First-principles data

| Crystal | Space group | Case | lab value | Method | Remark | Result |
|---|---|---|---|---|---|---|
| WAs2 (tungsten diarsenide) | Cmc21, No. 36 | (010) surface plane, 17.6 Å thick film | - | MS-B86bl | - | density of states within about 0.2 eV of the Fermi level 0.341 states/eV per atom |
| BaCaCuO3 | C2/m, No. 12 | (100) surface plane, 18.6 Å thick film | - | r²SCAN+D3(BJ)-ATM | - | surface energy 0.75 J/m² |
| VPd3 | Pm-3m, No. 221 | La dopant on a vanadium site (La_V), 1 out of 8 | - | DFT (PBEsol) | doubtful | net spin moment of the cell 8.059 μB |
| TaW5 | C2/m, No. 12 | - | - | HSE12s | - | density of states within about 0.2 eV of the Fermi level 0.273 states/eV per atom |
| ZrS2Br2 | - | Cl dopant on a Br site (Cl_Br) in a sheet, with 25% chlorine | - | TASK | doubtful: the result may have an error that comes from the set-up or the analysis | ionization potential 6.51 eV |
| CoNi4Cu3 | P3m1, No. 156 | (11-20) surface plane, 3.7 Å thick film | - | r2SCAN meta-GGA | doubtful: it includes the strain energy of another functional's geometry | surface energy 2.16 J/m² |
| Ge2SSe | - | neutral Ge on the Se site (Ge_Se) in a sheet, 32-site supercell | - | r2SCAN meta-GGA | doubtful | work function 4.43 eV |
| K2CdPbO4 | P2/m, No. 10 | neutral Pb on the Cd site (Pb_Cd), 32-site supercell | - | HSE06 hybrid DFT | doubtful | calculated widest gap near the Fermi level 1.178 eV |
| La2AgCu | Pmn21 | (100) surface, 7.0 Å film | - | r2SCAN meta-GGA | - | mean distance to the nearest neighbour 2.956 Å; distance between the film's outermost nuclei 4.732 Å; shortest distance between two atoms 2.755 Å |
| Y2MnGa3 | P63/mmc, No. 194 | - | - | MACE-MPA-0 (machine-learned potential) | - | formation energy -0.50 eV per atom |
| FePtCu | Imm2, No. 44 | - | - | r2SCAN meta-GGA | - | volume 13.1 Å³ per atom |
| Nb2Se | C2/m | (100) surface, 6.9 Å film | - | r²SCAN+SOC | doubtful: it includes the strain energy of another functional's geometry | surface energy 1.00 J/m² |
| famatinite (Cu3SbS4) | - | - | a = 5.38 Å (298 K) | r2SCAN meta-GGA | - | lattice constant a 5.372 Å; lattice constant c 10.73 Å |
| In5Al3Sb8 | Cm | neutral In vacancy (site 4 of 5), 48-atom cell | - | r²SCAN+rVV10 | doubtful: the moment doesn't fit the electron count, so bands are partly filled on this k-mesh | net spin moment of the cell 0.555 μB; largest spin moment on one atom 0.087 μB |
| Zr5Ga3 | - | (101) slab, ≈7 Å thick, Ga → In substitution at the outermost Ga sites | - | HSE12s | - | work function 3.86 eV |
| A15 tantalum | - | - | Ta (Im-3m): band gap = 0 eV (a metal, no gap) | r2SCAN meta-GGA | - | calculated band gap 0.00 eV |